Computed values

crystal	system	functional	remark	shortest bond length Cu-Cu [Å]	longest bond length Cu-Cu [Å]	bond length Cu-Al (to the adsorbate) [Å]
pristine copper (111) substrate	surface Cu atom (bonded to 9 Cu, and to Al of the adsorbate; level with the adsorbate-free surface's top heavy atom) beside intact adsorbed AlH3(NEtMe2), coverage 1.14 per nm²	r2SCAN+rVV10	at best metastable, as a reacted form is lower	2.47	2.57	2.76